First-principles data

PBEsol run on Au3Si (I4/mcm) finished: E_f = 0.08 eV/atom
WC run on CrP2 (P-6m2) finished: E_f = -0.43 eV/atom
HSE06 run on Pd2HfMg (Fm-3m, #225) finished: E_f = -0.82 eV/atom
r2SCAN+D3(BJ) run on Li2H4O2BrI (Pmm2, #25) finished: E_f = -1.36 eV/atom
PBEsol run on MgCdZnTeO6 (R3) finished: E_f = -1.55 eV/atom
PBEsol run on CdZnBe2Te4 (Pm, #6) finished: E_f = -0.34 eV/atom
PBEsol run on ZnCdCa2Te4 (I-4, #82) finished: E_f = -0.83 eV/atom
PET-MAD-S 1.6 (machine-learned potential) run on Na2SrS2 (P-3m1) finished: E_f = -1.77 eV/atom
optB88-vdW run on In4P2NSb (P3m1, #156) finished: E_f = 0.05 eV/atom
LDA run on In2Al4P3Bi3 (P3m1) (remark: doubtful: it includes the strain energy of another functional's geometry) finished: E_f = -0.08 eV/atom
HSE06 run on Zn3MgS3Te (Pmn2_1, #31) finished: E_f = -0.99 eV/atom
RPA@PBEsol run on Ni3Co (I4/mmm, #139) (remark: doubtful: it includes the strain energy of another functional's geometry) finished: E_f = 0.00 eV/atom
AM05 run on Sn2WZrSe8 (C2/m, #12) (remark: doubtful: it includes the strain energy of another functional's geometry) finished: E_f = -0.52 eV/atom
WC run on L11 PtCu (R-3m) (remark: doubtful: it includes the strain energy of another functional's geometry) finished: E_f = -0.14 eV/atom
SevenNet-l3i5 (machine-learned potential) run on In2AuPd (P4/mmm, #123) (remark: doubtful: it relaxed to a cell whose proportions differ from the given one's by over 8%) finished: E_f = -0.31 eV/atom
AM05 run on Ga3BP3Sb (Amm2, #38) finished: E_f = -0.19 eV/atom
r2SCAN run on chalcopyrite copper gallium ditelluride finished: E_f = -0.35 eV/atom [lab value: formation enthalpy -168.2 kJ/mol]
WC run on Ga5AlAs4Bi2 (P3m1, #156) (remark: doubtful: it includes the strain energy of another functional's geometry) finished: E_f = -0.14 eV/atom
LDA run on Zn3HgS4 (P3m1, #156) finished: E_f = -0.75 eV/atom
BEEF-vdW run on Rh2IrMg6 (P-3m1, #164) finished: E_f = -0.35 eV/atom
r2SCAN+rVV10 run on Ba6MgZnS8 (R32) finished: E_f = -2.18 eV/atom
PET-OMat-S (machine-learned potential) run on AlMoB4 (Immm, #71) finished: E_f = -0.21 eV/atom
PBEsol run on Ru5NbSi4 (P4/mmm, #123) finished: E_f = -0.65 eV/atom
TM run on Ba3HfTi2P6 (C2/m) finished: E_f = -1.03 eV/atom
vdW-DF3-opt1 run on SnGe3 (Imm2, #44) finished: E_f = 0.07 eV/atom
MACE-MPA-0 (machine-learned potential) run on Ru2MnTa (P4/mmm, #123) finished: E_f = -0.28 eV/atom
mBEEF run on PdZr2Si2 (P4/mbm, #127) finished: E_f = -0.96 eV/atom
PET-MAD-S 1.6 (machine-learned potential) run on CdCaBaSb2 (Cmc2_1, #36) finished: E_f = -1.08 eV/atom
LDA run on Ca4PI5 (C2/m) finished: E_f = -1.90 eV/atom
PBEsol run on Al2RhRu3Ti2 (P4/mmm, #123) finished: E_f = -0.84 eV/atom
PBEsol run on Zr4AgCu (Cmmm) finished: E_f = -0.11 eV/atom
BEEF-vdW run on Ge3SSe2 (C2/c, #15) finished: E_f = -0.21 eV/atom